Computed values

According to LAK on r²SCAN geometries, a Zn atom (bonded to 4 O at 1.88 to 2.10 Å) in InGaZnO4 (amorphous, low density, 5.24 g/cm³) (quenched sample no. 8, free of defects) (remark: such values missed their lab check; a learned potential made the glass) has a QCC C_Q for Zn-67 of 27.2 MHz.